| crystal | symmetry | case | method | remark | result | experimental value |
|---|---|---|---|---|---|---|
| hydrogenated amorphous silicon carbonitride (SiCN:H) with 21% H (modelled as Si46N32C26H28) | - | reaction Si-C + H2 → Si-H + H-C of one molecule with one Si-C bond, at one 1.9 Å bond picked as typical, with the attacked Si bonded to 3 N and 1 C, and the leaving C to 1 H and 3 Si at angles of 87°, 123° and 136° to the bond | r²SCAN on r²SCAN+rVV10 geometries | barely checked against measurements; the glass is a bond-switching model; other bonds change too; this glass's gap and easiest reactions may be those of defects; probably about 0.2 eV too low, to judge by coupled cluster on molecules | transition-state energy (relative to the free gas and the empty glass) 3.06 eV; activation barrier (from the molecule's lowest state beside the bond) 2.81 eV | - |
| 6.25 cat% Sr-doped polar orthorhombic HfO2 (Pca21) with charge-compensating vacancies on 3.12% of the oxygen sites and dopants sequentially filling neighboring cation layers perpendicular to the c axis | - | stress-free, Hf30Sr2O62 cell, uniform polarization reversal with the polar and spacer layers swapping roles | r²SCAN | not checked against measurements | switching barrier 91.9 meV per formula unit; energy of the reversed state relative to the start, with the dopants left in place 56.9 meV per formula unit; spontaneous polarization (half the charge switched along c) 44.6 μC/cm² | - |
| P63mc phase of AlN incorporating 1.3×10²¹ Sn atoms per cm³ in place of 2.78% of its Al atoms | - | periodic array of neutral dopants, at the undoped r2SCAN lattice, no spin-orbit coupling | r²SCAN | not checked against measurements; the conduction band edge is ill-defined | shift on doping of the lowest level into which the conduction band edge splits (minority spin) -0.690 eV; spectral weight of the lowest level into which the conduction band edge splits (minority spin) 54 %; shift on doping of the second-lowest level into which the conduction band edge splits (minority spin) 0.469 eV; spectral weight of the second-lowest level into which the conduction band edge splits (minority spin) 44 % | - |
| threefold-coordinated Ge atom with one dangling bond and three Ge neighbours, near the interface between GeO2 and Ge(001) | - | 0.9 Å into the Ge from interface 1, total charge 0, reaction: among the atoms of Ge• + NH3, a step that breaks Ge-Ge and N-H and forms Ge-H and Ge-N | HISS | one path at one site in one model; a more direct path may be much lower; an end point may not be fully relaxed; may include a change elsewhere in the stack; more than one step, with one saddle converged; not checked against measurements | energy of the transition state relative to the neutral dangling bond alone and NH3 in the gas 2.04 eV | - |
| cyclo[CH2CH2CHCHCH]* → CpH* + H* on Al-terminated Ni2Al3(10-11) | - | - | optB88-vdW//rev-vdW-DF2 | not checked against measurements | reaction energy (each species adsorbed separately) 0.01 eV | - |
| monoclinic HfO2 | P21/c | W on Hf's site next to a vacancy of O, on the O site with 3 Hf neighbours at a mean 2.08 Å, net spin 2 μB at charge 0 and 3 μB at charge -1, in a metastable form at charge 0 | DD-r²SCAN | such values missed their lab check | relaxation energy (charge 0, from the geometry of charge -1) 1.07 eV; Huang Rhys factor (charge 0, from the geometry of charge -1) 24; effective phonon energy (charge 0, along the 0/-1 configuration coordinate) 38 meV; relaxation energy (charge -1, from the geometry of charge 0) 1.06 eV; Huang Rhys factor (charge -1, from the geometry of charge 0) 24; effective phonon energy (charge -1, along the 0/-1 configuration coordinate) 37 meV | - |
| rearranged form of amorphous SiO2 with F | - | one impact of a neutral 35 eV Ar atom, incident along the normal, aimed at a point 0.1 Å from the highest Si atom, on a line that passes 0.89 Å from F 0.8 Å above the top and 0.10 Å from Si 0.4 Å below the top, slab at 0 K | PBEsol on r²SCAN geometries | not checked against measurements; one trajectory, not a mean; a learned potential made the glass | lasting energy change (of the relaxed slab and whatever left it, at rest, over the untouched slab and the free projectile) 3.51 eV | - |
| Ru diffusion along the Rh(111)/Si-terminated 3C-SiC(111) coincidence interface | - | matched at 4:3 surface cells, rotated by 30°, SiC strained by 0.7% and 0.7% | RPBE | the same calculation in r2SCAN missed its lab check; an idealized interface | migration barrier of the pair of substitutional Ru and a vacancy on Rh sites (along [-101]) 1.88 eV; migration barrier of the pair of substitutional Ru and a vacancy on Rh sites (along [1-21]) 1.88 eV | - |
| 4H-SiC | P63mc | Si on C's site next to interstitial O, on the quasi-cubic site of C, net spin 1 μB at charge +3 and 0 μB at charge +2 | HISS + one-dimensional multiphonon theory with HSE06 coupling | one charge is never the lowest (negative U); the repulsion is overstated; such values missed their lab check badly, and real capture can be far faster | direct multiphonon capture cross-section at 300 K (hole capture at charge +2) 3.2e-20 cm² | - |
| amorphous In-Ga-Zn oxide (In:Ga:Zn = 1:4:1) | - | Zn atom (neighbours O at 1.94, 1.98, 2.01 and 2.10 Å; nearest metal Ga at 2.90 Å; 2.41 Å from the defect) at interstitial H (charge +1; as a hydroxyl; nearest metals Zn at 2.4 Å, In at 2.7 Å, In at 2.8 Å, Zn at 2.9 Å and Ga at 3.2 Å) | LAK on r²SCAN geometries | such values missed their lab check; a learned potential made the glass | quadrupole coupling C_Q of ⁶⁷Zn 34.1 MHz; field-gradient asymmetry η 0.13 | - |
| pristine copper (111) surface | - | one impact of a neutral 75 eV Ar atom, incident along the normal, aimed at a point 0.1 Å from the middle of the widest gap between the top atoms, on a line that passes 1.36 Å from Cu at the top and 1.47 Å from Cu at the top, slab at 0 K, depths below the host's highest atom, negative above it | r²SCAN molecular dynamics | one trajectory, not a mean | depth of the projectile (at 22.7 fs) 0.16 Å; depth of the projectile (at 27.3 fs) 0.81 Å; depth of the projectile (at 48.4 fs) 2.90 Å; depth of the projectile (at 137.6 fs) 0.63 Å; depth of the projectile (at 243 fs) -2.52 Å; depth of the projectile (at 303.9 fs) -5.05 Å | - |
| CH3CH2OH adsorbed on Mo(110) precovered with 1.1 PhMe per nm² | - | 1.75 nm² cell | rev-vdW-DF2 | - | shortest bond from adsorbate O to surface Mo 2.31 Å; longest C-H bond length within the adsorbate 1.11 Å; C-C bond length within the adsorbate 1.51 Å; C-O bond length within the adsorbate 1.46 Å; O-H bond length within the adsorbate 0.99 Å | - |
| bulk MgF2 | P42/mnm | etch reaction MgF2(s) + NH3(g) → MgF(NH2)(g) + HF(g) | r²SCAN+rVV10 | - | overall reaction energy per atom removed 5.69 eV | - |
| W | Im-3m, #229 | (523) face, unreconstructed, vicinal to (211) | LDA on rescaled PBEsol geometries | not checked against measurements | work function 4.65 eV | W (Im-3m): work function 4.5 eV (approximate) |
| LaF3(0001) slab | - | ligand transfer F* + AlCl(CH3)2 → Cl* + AlF(CH3)2, which hands Cl to a top La atom (originally bonded to 9 F; already with 1 Cl in place of as many F), 1.33 nm² cell | r²SCAN+rVV10 | not checked against measurements | energy of the most strongly bound state found (relative to the separated reactants) -2.31 eV | - |
| oxidation of the Ge-Ge bond in the GeH(GeH3)2-GeH3 cluster (a model for germanium) by H2O2 in the presence of HF in aqueous medium | - | 3 further explicit waters, etchant at 1 mol/L, its parts already together, one-step oxidation | LC-ωPBE-D3(BJ)/SMD//B3LYP-D4 | this method missed its lab check; B3LYP-D4 and ωB97M-V disagree, so the saddle may be misplaced; ωB97M-V's barriers for Ge and SiGe are far above those from measured etch rates | Gibbs energy barrier at 25 °C (largest rise from the reactants or any minimum reached first) 185.6 kJ/mol; log10 of the Eyring rate per bond in s⁻¹ (25 °C, 1 mol/L of preassociated etchant) -19.7 | - |